{"formula": "(0001) surface of β-Si3N4 with NH2 and NH coverages of 6.0 and 6.0 nm⁻²", "case": "surface N atom (bonded to H and Si, and to Si of the adsorbate; 0.1 Å below the adsorbate-free surface's top heavy atom) beside the adsorbed product of the step N-H* + N-SiH(NMe2)2* → (N)2SiH(NMe2)* + HNMe2 (earlier: SiH(NMe2)3 binds at N-H and loses NMe2 as HNMe2), surface coverage 0.67 nm⁻²", "xc": "HSE06 ΔSCF on r²SCAN+rVV10 geometries", "remark": "its lab check passed, but had no case like this; the product may have lower forms", "N 1s binding energy (referenced to the vacuum level of the adsorbate-free surface, calibrated to one measured line) [eV]": 401.13, "XPS chemical shift of N 1s from the substrate component [eV]": 0.69}
{"formula": "(101) surface of α-cristobalite SiO2 with a single-silanol density of 4.9 nm⁻²", "case": "N atom (in C8H26N4Zr; bonded to H, 2 C and Zr) of reacted Zr(NMe2)4 (turned into C8H26N4Zr (with H2 from the slab, on O)), surface coverage 0.61 nm⁻²", "xc": "HSE06 ΔSCF on r²SCAN+rVV10 geometries", "remark": "its lab check passed, but had no case like this; other products may be lower", "N 1s binding energy (referenced to the vacuum level of the adsorbate-free surface, calibrated to one measured line) [eV]": 405.79}